Calculated properties

[MS2] Zr3TiC4 (space group Pm-3m) (remark: doubtful: it includes the strain energy of another functional's geometry): formation energy referenced to the Fm-3m phases of ZrC and TiC = 71.77 meV per atom
[SCAN] tetragonal ordered Zr0.5Ti0.5C (space group P4/mmm, #123) (remark: doubtful: it includes the strain energy of another functional's geometry): formation energy referenced to the Fm-3m phases of ZrC and TiC = 105.0 meV per atom